| Formula | Case | Method | Remark | Quadrupole coupling C_Q of ⁷¹Ga [MHz] | Field-gradient asymmetry η |
|---|---|---|---|---|---|
| a-InGaZnO$_4$ cooled at a rate of 3 × 10¹² K/s | Ga atom (bonded to 4 O; 3.33 Å from the defect) at interstitial H (charge -1; as a hydroxyl; nearest metals Ga at 2.4 Å, In at 2.5 Å, In at 2.8 Å, In at 3.2 Å and Zn at 3.3 Å) | r²SCAN | such values missed their lab check; a learned potential made the glass; it may ionize in a larger cell; metals trap two of the electrons, and in HSE06 such forms are almost never as stable as charge +1; includes a lasting rearrangement of the glass | -19.5 | 0.86 |